At the r2SCAN+D3(BJ) level, the neutral selenium vacancy ($\mathrm{V_{Se}}$) (site 4 of 4) in ordered In$_{0.5}$Ga$_{0.5}$Se in P3m1 (32-atom cell, from the pure elements) shows a formation energy E$_f$ of 2.38 eV.

According to DFT-r2SCAN, the (110) surface of MgCo5Ga4 in P4/mmm (4.1 Å film) has an average DOS within approximately ±0.2 eV of the Fermi level of 0.431 states/eV per atom, a spin polarization near the Fermi level of -7.60 % and a max. atomic spin moment m$_s$ of 1.727 Bohr magnetons.

At the DFT-r2SCAN level, Ag$_2$SiTe$_3$(010) surface in Imm2 (6.5 Å film) shows a work function of 4.77 eV.

At the DFT-PBEsol level, Al$_4$Y$_5$La(101) surface in P4/mmm (10.5 Å film) shows a work function of 3.52 eV.

At the MS0 level, Hg$_2$MgSeTe$_2$(010) surface in Cm (6.8 Å film) shows an ionisation energy of 5.41 eV.

At the DFT-PBEsol level, Ru$_8$Ir in I4/mmm shows a calculated bandgap of 0.00 eV.

According to PET-OMat-S (machine-learned potential), Ga$_3$PtFe$_2$U$_3$ in P$\bar{6}$ has an enthalpy of formation of -0.36 eV/atom.

According to DFT-r2SCAN, Zn$_6$TiSc$_2$ in P6/mmm has a magnetic moment of 0.15 μB/atom.

According to DFT-r2SCAN, Ge$_2$Si$_5$C in I$\bar{4}$ has a bulk modulus B of 110 GPa.

At the N12 level, Rh$_8$Ta(100) surface in I4/mmm (8.1 Å film) shows a calculated bandgap of 0.00 eV.

At the DFT (LDA) level, the (0001) surface plane of EuCd<sub>2</sub>Sb<sub>2</sub> (europium cadmium antimonide) in P-3m1, No. 164 (14.9 Å thick film) shows a spin polarization near the Fermi level of 94.06 % and a max. atomic spin moment m$_s$ of 6.775 Bohr magnetons.

According to DFT (LDA), the neutral rubidium vacancy ($\mathrm{V_{Rb}}$) in ordered Cs$_{0.5}$Rb$_{0.5}$Li$_2$Sb in Pmm2 (32-atom cell) (remark: doubtful) has a total spin magnetic moment of the cell of 0.403 Bohr magnetons and a max. atomic spin moment m$_s$ of 0.052 Bohr magnetons.